Computed values

V2As24O41 (P222)
functional: r²SCAN, of the electrons alone, at long wavelengths
birefringence δ: 0.058
refractive index: 2.320